tetragonal Ba3Er2O5Cl2 (I4/mmm), (001)-oriented surface / DFT (r2SCAN) (remark: 4f levels left out) / electron affinity Eea calculated with a semilocal XC functional: 1.52 eV / ionization energy (IE) calculated with a semilocal XC functional: 5.75 eV